compound & system & functional & remark & result \\
\hline
reaction MoCp2Cl2* → MoCpCl2* + (Cp)* on Mo(110) precovered with 3.4 C2H5 per nm² & in-plane cell area 1.75 nm² & RPBE//rev-vdW-DF2 & an adsorbed state may be short-lived; it may split as it lands; only an estimate, as no saddle converged & activation barrier from the adsorbed reactant 0.50 eV \\
reaction HF* → F* + H* on Si-terminated tetragonal MoSi2(112) precovered with 9.7 F per nm² & in-plane cell area 1.24 nm² & optB88-vdW//rev-vdW-DF2 & the same calculation in rev-vdW-DF2 missed its lab check on clean surfaces' barriers; the surface itself rearranges; may include a further rebuilding of the surface & activation barrier from the adsorbed reactant 0.69 eV; reverse activation barrier from the separately adsorbed products 1.55 eV; energy of the transition state relative to the gas-phase reactant 0.34 eV; energy of the transition state less that on the clean surface, both relative to the gas 0.24 eV \\
the reaction SiH3Cl* → SiH3* + Cl* on Si-terminated IrSi(011) (axes b < a < c) precovered with 4.4 PF3 per nm² & 1.57 nm² cell & r²SCAN+rVV10//rev-vdW-DF2 & the same calculation in rev-vdW-DF2 missed its lab check on clean surfaces' barriers; only an estimate, as no saddle converged & activation barrier from the adsorbed reactant 0.16 eV; energy of the transition state relative to the gas-phase reactant -0.17 eV \\
NH3* → NH2* + H* on Ir(211) precovered with 1.8 CH2CHCH2/nm² & in-plane cell area 1.09 nm² & RPBE//rev-vdW-DF2 & - & activation barrier from the adsorbed reactant 0.93 eV; reverse activation barrier from the separately adsorbed products 1.59 eV; energy of the transition state less that on the clean surface, both relative to the gas 0.35 eV \\
carbon-depositing step CH3C(C)NH* → CH3CNH* + C* on the (111) face of platinum & - & RPBE//rev-vdW-DF2 & - & activation barrier from the adsorbed reactant 1.13 eV \\
the reaction AlCpCl* → Al(Cp)* + Cl* on Al-terminated Ni2Al3(10-11) & - & optB88-vdW//rev-vdW-DF2 & the same calculation in rev-vdW-DF2 missed its lab check; the saddle has no imaginary mode on a rigid slab; the saddle is mainly another motion than the bond's breaking & activation barrier from the adsorbed reactant 0.19 eV \\
HN(CH3)2* → N(CH3)2* + H* on Al/Ru-terminated RuAl(110) & - & optB88-vdW//rev-vdW-DF2 & the same calculation in rev-vdW-DF2 missed its lab check & activation barrier from the adsorbed reactant 1.12 eV; energy of the transition state relative to the gas-phase reactant -0.18 eV \\
SiH3N(CH3)2(ads) → SiH2N(CH3)2(ads) + H(ads) on TiSi2(111) (C54 phase, Si termination, Br precoverage 8.8 nm⁻²) & in-plane cell area 1.36 nm² & RPBE//rev-vdW-DF2 & the surface itself rearranges; an adsorbed state may be short-lived; it may split as it lands; the layer has a lower arrangement that the search missed; the search may have missed a lower arrangement of the layer; may include a further rebuilding of the surface; the layer is metastable; the reactant is unbound in this method, so this means little & activation barrier from the adsorbed reactant 1.79 eV \\
SiH2Cl2(ads) → SiHCl2(ads) + H(ads) on Si-terminated CoSi2(111) at an EtCp precoverage of 3.4 nm⁻² & in-plane cell area 1.49 nm² & r²SCAN+rVV10//rev-vdW-DF2 & the same calculation in rev-vdW-DF2 missed its lab check on clean surfaces' barriers; the layer has a lower arrangement that the search missed; the barrier may be too high, as the path starts above the reactants' lowest state; DFT didn't follow the whole path & activation barrier from the adsorbed reactant 1.07 eV; energy of the transition state relative to the gas-phase reactant 0.66 eV \\
SiH2N(CH3)2(ads) → N(CH3)2(ads) + SiH2(ads) on mixed-terminated (Si/Ti) Ti5Si3(0001) & - & RPBE//rev-vdW-DF2 & the program warned about an electronic state & activation barrier from the adsorbed reactant 1.19 eV \\
Al(CH3)2BrCl(ads) → Al(CH3)BrCl(ads) + CH3(ads) on Al-terminated ZrAl3-type ZrAl3(110) & - & rev-vdW-DF2 & this method missed its lab check & activation barrier from the adsorbed reactant 1.10 eV \\
carbon-depositing step CH3C(O)2CHC(C)O* → CH3C(O)2CHCO* + C* on the (100) face of rhodium & - & r²SCAN+rVV10//rev-vdW-DF2 & the same calculation in rev-vdW-DF2 missed its lab check & activation barrier from the adsorbed reactant 0.90 eV \\
Ni(iPr-amd)2* → Ni(CH3CH(CH3)NC(CH3)NC(CH3)CH3)(iPr-amd)* + H* on Al/Ni-terminated NiAl(110) in the presence of 2.4 preadsorbed CH3 per nm² & 1.64 nm² cell, iPr-amd: N,N'-diisopropylacetamidinate & r²SCAN+rVV10//rev-vdW-DF2 & the same calculation in rev-vdW-DF2 missed its lab check on clean surfaces' barriers; the barrier may be far too high, as the path may not begin at the reactant's lowest pose; the surface itself rearranges & activation barrier from the adsorbed reactant 1.50 eV \\
reaction SiH3CH3* → SiH2CH3* + H* on Si-terminated Mo3Si(110) precovered with 3.7 PF3 per nm² & in-plane cell area 1.35 nm² & RPBE//rev-vdW-DF2 & the layer rearranges into a higher form than its reference, and a lower one may exist; the saddle has no imaginary mode on a rigid slab; the reactant is unbound in this method, so this means little & activation barrier from the adsorbed reactant 0.11 eV \\
reaction Ru(cyclo[CCHCHCHCHCH])(chd)* → Ru(chd)* + cyclo[CCHCHCHCHCH]* on Ru(0001) precovered with 7.5 CO per nm² & 1.59 nm² cell, chd: 1,3-cyclohexadiene & rev-vdW-DF2 & this method missed its lab check on clean surfaces' barriers; an adsorbate's ring lies on the surface, and has nearly left its metal & activation barrier from the adsorbed reactant 0.56 eV \\
CCHCHCHC* dissociation to CCHCHCC* and H* on the Al/Co-terminated CoAl(110) surface at a preadsorbed Al coverage of 13.2 nm⁻² & in-plane cell area 0.91 nm² & RPBE//rev-vdW-DF2 & the surface itself rearranges & activation barrier from the adsorbed reactant 1.57 eV; reverse activation barrier from the separately adsorbed products 1.12 eV; energy of the transition state less that on the clean surface, both relative to the gas 0.74 eV \\